rhombohedral Ir3Te4 (R-3m) (+1.6% biaxial strain parallel to (11-20), zero out-of-plane strain) was studied in DFT (PBEsol), where its density of states N(E) averaged over approximately EF ± 0.2 eV equals 0.868 states/eV per atom and its mean biaxial stress (tension positive) equals 2.135 GPa.